At the r²SCAN level, orthorhombic bismuth copper sulfide BiCu$_{3}$S$_{3}$ in P2$_{1}$2$_{1}$2$_{1}$, No. 19 shows an effective LO phonon energy ħω_LO of 21 meV.

At the r²SCAN+rVV10 and r²SCAN level, tetragonal AgAlSiSe$_{4}$ in I$\bar{4}$, No. 82 shows an effective LO phonon energy ħω_LO of 31 meV.

At the r²SCAN+rVV10 and r²SCAN level, orthorhombic cesium sulfide Cs$_{2}$S$_{2}$ in Immm, No. 71 shows an effective LO phonon energy ħω_LO of 20 meV.

At the r²SCAN level, trigonal barium calcium tantalum oxide Ba$_{3}$CaTa$_{2}$O$_{9}$ in P$\bar{3}$m1, No. 164 shows an effective LO phonon energy ħω_LO of 62 meV.

At the r²SCAN level, monoclinic lithium niobium oxide Li$_{2}$NbO$_{3}$ in C2/m, No. 12 shows an effective LO phonon energy ħω_LO of 70 meV.

At the r²SCAN+rVV10 and r²SCAN level, trigonal barium strontium antimonide BaSr$_{2}$Sb$_{2}$ in P$\bar{3}$m1, No. 164 shows an effective LO phonon energy ħω_LO of 17 meV.

According to r²SCAN, ZnGaON in Pmc21 has an effective LO phonon energy ħω_LO of 72 meV.

According to r²SCAN, tetragonal barium neodymium zinc oxide BaNd$_{2}$ZnO$_{5}$ in I4/mcm, No. 140 has an effective LO phonon energy ħω_LO of 57 meV.

According to r²SCAN, minium (Pb$_{3}$O$_{4}$) has an effective LO phonon energy ħω_LO of 42 meV.

According to r²SCAN+rVV10 and r²SCAN, Mg2CdZn2Te5 in I-4m2 has an effective LO phonon energy ħω_LO of 27 meV.

At the r²SCAN+rVV10 and r²SCAN level, sulvanite-type Cu$_{3}$TaTe$_{4}$ shows an effective LO phonon energy ħω_LO of 18 meV.

According to r²SCAN+rVV10 and r²SCAN, trigonal ordered Mg$_{0.5}$Zn$_{0.5}$Te in P3m1, No. 156 has an effective LO phonon energy ħω_LO of 29 meV.

According to r²SCAN+rVV10 and r²SCAN, triclinic palladium gold fluoride PdAu$_{2}$F$_{6}$ in P$\bar{1}$, No. 2 has an effective LO phonon energy ħω_LO of 44 meV.

At the r²SCAN level, HgBeS2 in Cm shows an effective LO phonon energy ħω_LO of 27 meV.

According to r²SCAN+rVV10 and r²SCAN, orthorhombic Li-Sr-Bi compound LiSrBi in Pnma, No. 62 has an effective LO phonon energy ħω_LO of 18 meV.

According to r²SCAN+rVV10 and r²SCAN, trigonal ordered Ga$_{0.5}$Al$_{0.5}$Se$_{0.5}$S$_{0.5}$ in P3m1, No. 156 has an effective LO phonon energy ħω_LO of 42 meV.